DFT results

gas-phase reaction BH2N(CH3)2 → BH2NCH3 + CH3 / a collision-limit estimate on PBE0-D3(BJ) with Lindemann falloff (remark: not checked against measurements) / log10 of an upper bound on the rate constant in s⁻¹ (300 °C, in 100 Pa of N2): -12.5
gas-phase reaction cyclo[C(CH3)CH2CH2CH2CH2CH] → cyclo[C(CH3)CHCH2CH2CH2CH] + H / a collision-limit estimate on r2SCAN-D4//PBE0-D3(BJ) with Lindemann falloff (remark: not checked against measurements) / log10 of an upper bound on the rate constant in s⁻¹ (300 °C, in 100 Pa of N2): -12.3
the gas-phase reaction CH3NHCHCH2 → CH3NCHCH2 + H / a collision-limit estimate on ωB97M(2)//PBE0-D3(BJ) with Lindemann falloff (remark: not checked against measurements) / log10 of an upper bound on the rate constant in s⁻¹ (300 °C, in 100 Pa of N2): -16.4
the gas-phase reaction HfBr4 → HfBr3 + Br / a collision-limit estimate on ωB97M-V//PBE0-D3(BJ) with Lindemann falloff (remark: not checked against measurements) / log10 of an upper bound on the rate constant in s⁻¹ (300 °C, in 100 Pa of N2): -21.4